Q: What does DFT-r2SCAN give for Sc5As4Se (space group Immm)?
A: The net moment is 0.00 μB per atom.

Task: estimate the DFT-r2SCAN result for Y5AuTe4 (space group P-1).
Answer: net moment 0.00 μB per atom

Q: What does r²SCAN+rVV10 give for Ba8Ag7SnTe8F8 (space group F222) (remark: the magnetic order is undecided)?
A: The net moment is 0.00 μB per atom.

Task: estimate the DFT-r2SCAN result for Co4Ni15Ge (space group P4/mmm) (remark: the magnetic order is undecided).
Answer: net moment 0.89 μB per atom

Task: estimate the DFT-r2SCAN result for lithium vanadyl silicate (Li2VSiO5) (space group P4/nmm).
Answer: net moment 0.00 μB per atom

Q: What does r²SCAN+U give for Ti3SnO8 (space group Immm)?
A: The net moment is 0.00 μB per atom.

Q: What does r²SCAN+rVV10 give for FeAsTe (space group P21/c)?
A: The net moment is 0.00 μB per atom.

Q: What does DFT-r2SCAN give for LaGaTe2 (space group R-3m)?
A: The net moment is 0.00 μB per atom.

Task: estimate the DFT-r2SCAN result for FeCoPt2 (space group P4/mmm).
Answer: net moment 1.50 μB per atom

Q: What does HSEsol give for strontium yttrate (SrY2O4) (space group Pnma)?
A: The net moment is 0.00 μB per atom.

Q: What does DFT-r2SCAN give for Hf2Al4C5 (space group R-3m)?
A: The net moment is 0.00 μB per atom.

Q: What does DFT-r2SCAN give for Zr2IrAl3 (space group P63/mmc)?
A: The net moment is 0.24 μB per atom.

Q: What does DFT-r2SCAN give for CuMg26Se27 (space group Fm-3m)?
A: The net moment is 0.02 μB per atom.

Task: estimate the PBE0 result for MgHg2S3 (space group Imm2).
Answer: net moment 0.00 μB per atom

Q: What does r²SCAN+rVV10 give for TeSe2O6 (space group P21/c)?
A: The net moment is 0.00 μB per atom.

Task: estimate the DFT-r2SCAN result for Zr2Se (space group Pnnm).
Answer: net moment 0.00 μB per atom

Q: What does r²SCAN+rVV10 give for ordered Mg0.5Hg0.5S (space group P-4m2)?
A: The net moment is 0.00 μB per atom.

Q: What does DFT-r2SCAN give for 3R beta-copper thiocyanate (space group R3m)?
A: The net moment is 0.00 μB per atom.

Q: What does DFT-PBEsol give for La6As5Te (space group C2/m)?
A: The net moment is 0.00 μB per atom.

Q: What does HSEsol give for silver indium ditelluride chalcopyrite?
A: The net moment is 0.00 μB per atom.

Task: estimate the r²SCAN+rVV10 result for ZnC2O4·2H2O (space group C2/c).
Answer: net moment 0.00 μB per atom

Q: What does DFT-r2SCAN give for TiTa5 (space group P21/m) (remark: the magnetic order is undecided)?
A: The net moment is 0.00 μB per atom.

Q: What does DFT-r2SCAN give for La3NiZn3 (space group Cmcm) (remark: the magnetic order is undecided)?
A: The net moment is 0.03 μB per atom.

Task: estimate the r²SCAN+rVV10 result for InGe2Bi (space group I-42d).
Answer: net moment 0.00 μB per atom